## ScTiTaO6 [P-31c]
SevenNet-0 (machine-learned potential) results
remark: without LO-TO splitting
highest zone-center phonon: 711 cm⁻¹

## SnSi5 [P2/c]
PET-OMat-S (machine-learned potential) results
remark: without LO-TO splitting
highest zone-center phonon: 483 cm⁻¹

## orthorhombic CoCu [Amm2, no. 38]
PET-OMat-S (machine-learned potential) results
remark: without LO-TO splitting
highest zone-center phonon: 267 cm⁻¹

## AgVF6 [R-3]
DFT (PBEsol) results
remark: without LO-TO splitting
highest zone-center phonon: 622 cm⁻¹